r2SCAN molecular dynamics run on F-terminated Si(100)-(2×1) (one F per dimer atom), one impact of a neutral 50 eV Ar atom, incidence angle 75° to the normal, impact parameters 1.24 Å (F, 1.5 Å above the top) and 0.74 Å (F, 1.5 Å above the top), 0 K, depth zero at the highest host atom, positive inward, negative outward (remark: one trajectory, not a mean) finished: distance from the projectile to the nearest atom at 26 fs = 2.45 Å, distance from the projectile to the nearest atom at 30.2 fs = 1.96 Å, distance from the projectile to the nearest atom at 35.5 fs = 1.67 Å, distance from the projectile to the nearest atom at 43.7 fs = 2.14 Å, distance from the projectile to the nearest atom at 61.8 fs = 2.04 Å, distance from the projectile to the nearest atom at 80.1 fs = 3.13 Å
r2SCAN molecular dynamics run on Mo(110) without adsorbates, one impact of a neutral 50 eV Ar atom, target at 0 K, bombarded at 55° to the normal, line of incidence 1.26 and 1.00 Å from two Mo atoms in the top surface plane, depth zero at the highest host atom, negative on the vacuum side (remark: one trajectory, not a mean) finished: distance from the projectile to the nearest atom at 78.8 fs = 4.55 Å
r2SCAN molecular dynamics run on amorphous SiO2 with 2.1 OSiMe3 and 2.1 OH per nm², one impact of a neutral 50 eV Ar atom, incident along the normal, aimed at a point 0.1 Å from the highest Si atom, on a line that passes 1.55 Å from H 1.8 Å above the top and 1.67 Å from H 1.9 Å above the top, slab at 0 K, depths below the host's highest atom, negative above it (remark: one trajectory, not a mean; a learned potential made the glass) finished: distance from the projectile to the nearest atom at 24.6 fs = 1.41 Å, distance from the projectile to the nearest atom at 51.1 fs = 2.97 Å, distance from the projectile to the nearest atom at 74.4 fs = 3.27 Å
r2SCAN molecular dynamics run on one-layer-thick 2D WSe₂, one impact of a neutral 25 eV Ar atom, normal incidence (polar angle 0°), impact parameter 0.1 Å to the highest W atom and 1.84 Å and 1.87 Å to two top-layer Se atoms, slab temperature 0 K, depths below the host's topmost atom, negative above (remark: one trajectory, not a mean) finished: distance from the projectile to the nearest atom at 45.4 fs = 1.94 Å, distance from the projectile to the nearest atom at 63.8 fs = 2.78 Å, distance from the projectile to the nearest atom at 77 fs = 3.29 Å, distance from the projectile to the nearest atom at 89.3 fs = 3.61 Å, distance from the projectile to the nearest atom at 101.4 fs = 3.89 Å, distance from the projectile to the nearest atom at 113.5 fs = 4.19 Å